Computed values

[r2SCAN ΔSCF on r2SCAN+rVV10 geometries] OH-terminated m-HfO₂(1̄11) (terminal OH: 2.3 nm⁻², bridging OH: 2.3 nm⁻²), surface Hf atom (bonded to 6 O, and to O of the adsorbate; 1.8 Å below the adsorbate-free surface's top heavy atom; one of 2 alike) beside reacted 2,2,6,6-tetramethyl-3,5-heptanedione (enol) (split into C11H19O2 (on Hf) and H (on O)), θ = 0.57 nm⁻² (remark: its lab check passed, but had no case like this; other products may be lower; less sure for a transition metal in a compound): ΔBE(Hf 4f7/2) vs. the substrate peak = 0.12 eV, initial-state contribution to the Hf 4f7/2 core-level shift relative to the substrate peak = 0.10 eV, core-hole screening contribution to the Hf 4f7/2 BE shift relative to the substrate signal = 0.02 eV